First-principles data

* rhombohedral Al<sub>3</sub>CoNi<sub>2</sub>Ru<sub>2</sub> (R3m), neutral Ru-on-Al antisite defect (Ru<sub>Al</sub>) (site 2 of 3), 32-atom cell, from the pure elements: SevenNet-l3i5 (machine-learned potential) formation energy 2.0 eV
* tetragonal GeMgV (P4/nmm), neutral interstitial Ge (Ge<sub>i</sub>), 24-atom cell, from the pure elements: r²SCAN+D3(BJ) formation energy 2.6 eV
* SnGe2Si2 (Imm2), neutral Sn vacancy (site 1 of 2), 30-atom cell, from the pure elements: GGA-PBEsol formation energy 2.3 eV
* Sn2Si5CGe6 (P1), neutral C-on-Ge antisite (site 5 of 6), 28-atom cell, from the pure elements: HSE06 (remark: doubtful: it includes the strain energy of another functional's geometry) formation energy 2.2 eV
* monoclinic Cl<sub>3</sub>KTc (Cc), neutral interstitial Tc (Tc<sub>i</sub>), 40-atom cell, from the pure elements: GGA-PBEsol formation energy 3.0 eV
* CdLiRb2F6 (Fm-3m), neutral lithium on the cadmium site, 40-atom supercell, referenced to the pure elements: mBEEF (remark: doubtful: it includes the strain energy of another functional's geometry) formation energy 1.9 eV
* orthorhombic Ag<sub>2</sub>Cu<sub>3</sub>NiSn<sub>2</sub> (Pmm2), neutral Ni-on-Cu antisite defect (Ni<sub>Cu</sub>) (next to 4 Ag, 4 Cu and 4 Sn), 32-atom cell, from the pure elements: HSE06 (remark: doubtful: it includes the strain energy of another functional's geometry) formation energy -0.2 eV
* monoclinic Mo<sub>3</sub>Te<sub>8</sub>Ti (Cm), neutral Ti-on-Mo antisite defect (Ti<sub>Mo</sub>) (site 2 of 2), 24-atom cell, from the pure elements: LDA (remark: doubtful: it includes the strain energy of another functional's geometry) formation energy -1.3 eV
* monoclinic AlB<sub>2</sub>GaP<sub>4</sub> (Pm), neutral Al-on-Ga antisite defect (Al<sub>Ga</sub>), 64-atom cell, from the pure elements: r²SCAN+rVV10 (remark: doubtful: the cell isn't fully relaxed) formation energy -0.3 eV
* Ga4AlAs2Sb3 (Cm), neutral Ga-on-Sb antisite (site 2 of 3), 30-atom cell, from the pure elements: AM05 (remark: doubtful: it includes the strain energy of another functional's geometry) formation energy 1.3 eV
* In3GaAs4 (P3m1), neutral Ga-on-In antisite (site 2 of 3), 32-atom cell, from the pure elements: PBEsol+D3 (remark: doubtful: it includes the strain energy of another functional's geometry) formation energy -0.1 eV
* trigonal Bi<sub>2</sub>Ca<sub>3</sub>Sb (P-31m), neutral Ca-on-Sb antisite defect (Ca<sub>Sb</sub>), 36-atom cell, from the pure elements: r²SCAN+D3(BJ)-ATM (remark: doubtful) formation energy 0.7 eV
* orthorhombic MoSi<sub>6</sub>Zr<sub>2</sub> (C222), neutral Zr vacancy (V<sub>Zr</sub>), 36-atom cell, from the pure elements: PET-MAD-S 1.6 (machine-learned potential) formation energy 4.2 eV
* InMn2GaO6 (R3), neutral In vacancy, 40-atom cell, from the pure elements: r²SCAN+rVV10 (remark: doubtful: it includes the strain energy of another functional's geometry) formation energy 3.9 eV
* tetragonal Au<sub>4</sub>Mg<sub>2</sub>Ni (I4/mmm), neutral Ni vacancy (V<sub>Ni</sub>), 28-atom cell, from the pure elements: GGA-PBEsol formation energy 1.1 eV
* Mg3Cd4ZnO8 (Pmm2), neutral Mg vacancy (site 2 of 2), 32-atom cell, from the pure elements: r²SCAN+D3(BJ)-ATM (remark: doubtful: it includes the strain energy of another functional's geometry) formation energy 7.9 eV
* rhombohedral In<sub>2</sub>MgO<sub>6</sub>Sn (R3), neutral Mg vacancy (V<sub>Mg</sub>), 40-atom cell, from the pure elements: MACE-MPA-0 (machine-learned potential) formation energy 7.6 eV
* NaZnSb (P4/nmm), neutral Zn-on-Na antisite, under -1.5% of biaxial strain in the (001) plane, 24-atom cell, from the pure elements: TPSS (remark: doubtful: it includes the strain energy of another functional's geometry) formation energy 1.8 eV
* monoclinic Ge<sub>7</sub>Mo<sub>3</sub>SiTi (Pm), neutral Ti-on-Mo antisite defect (Ti<sub>Mo</sub>) (site 3 of 3), 24-atom cell, from the pure elements: HSE06 (remark: doubtful: it includes the strain energy of another functional's geometry) formation energy -0.1 eV
* monoclinic CaMg<sub>8</sub>Rh<sub>4</sub> (C2/m), neutral Rh vacancy (V<sub>Rh</sub>), 26-atom cell, from the pure elements: HSE06 (remark: doubtful: it includes the strain energy of another functional's geometry) formation energy 2.2 eV
* cubic NiPdSnTi (F-43m), neutral Pd vacancy (V<sub>Pd</sub>), 32-atom cell, from the pure elements: MACE-MPA-0 (machine-learned potential) formation energy 0.8 eV
* HfZr2N (Cmc21), neutral Hf vacancy, 32-atom cell, from the pure elements: HSE06 (remark: doubtful: it includes the strain energy of another functional's geometry) formation energy 4.3 eV
* monoclinic Pt<sub>4</sub>Ta (C2/m), neutral N interstitial (N<sub>i</sub>), 30-atom cell, Pt-rich: HSE06 (remark: doubtful: it includes the strain energy of another functional's geometry) formation energy 0.9 eV
* orthorhombic La<sub>2</sub>NiY (Pnma), neutral La-on-Y antisite defect (La<sub>Y</sub>), 32-atom cell, from the pure elements: GAM (remark: doubtful: it includes the strain energy of another functional's geometry) formation energy 0.1 eV